Within transition-state theory on HSE06-D3(BJ)//r2SCAN+rVV10, the reaction [C6H4N3]* + MoCl5 → Cl* + [C6H4N3]MoCl4 at a full inhibitor layer of benzotriazole (bound by benzotriazole + OH* → C6H4N3* + H2O; 2.1 per nm²), less one molecule per cell, on amorphous SiO2 with 4.1 OH per nm² (1.45 nm² cell, gas at 10 Pa) (remark: not checked against measurements; from a constrained structure, not a true saddle; one patch of a glass that a learned potential made; the reference layer relaxed to a lower form; the slab has a lower form; with estimated vibrations) is found to have a lg(k/s⁻¹) for the reaction starting from the adsorbed state, 400 °C of -1.5.
The reaction Hf(NMe2)4 → HfC8H24N4(H)* (in which the surface's O-H bond parts, with what it took from the surface in brackets; Hf(NMe2)4 = tetrakis(dimethylamido)hafnium) at a full inhibitor layer of butylamine (bound by BuNH2 + OH* → C4H10N* + H2O; 4.2 per nm²), less one molecule per cell, on OH-terminated amorphous HfO2 (6.7 OH nm⁻²) (A = 1.19 nm², P = 10 Pa) was studied in transition-state theory on rev-vdW-DF2//r2SCAN+rVV10 (remark: not checked against measurements; from a constrained structure, not a true saddle; one patch of a glass that a learned potential made; the top may be a constrained point on the way into the layer; with estimated vibrations), where its lg(k/s⁻¹) for the reaction starting from the adsorbed state, 250 °C equals -2.8.
The reaction RuCpEt(CO)2 → RuC9H10O2* (in which the surface's Si-N bond parts; RuCpEt(CO)2 = dicarbonyl(cyclopentadienyl)(ethyl)ruthenium) at a full inhibitor layer of acetylacetone (enol) (bound by Hacac + NH2* → C5H7O2* + NH3; 3.4 per nm²), less one molecule per cell, on a-Si3N4 with an areal density of 4.3 per nm² for NH2 and 4.3 per nm² for NH (A = 1.16 nm², P = 10 Pa) was studied in transition-state theory on rev-vdW-DF2//r2SCAN+rVV10 (remark: not checked against measurements; its edge-sharing tetrahedra may be unusually reactive; one patch of a glass that a learned potential made; the slab has a lower form; with estimated vibrations), where its lg(k/s⁻¹) for the reaction starting from the adsorbed state, 250 °C equals -9.5.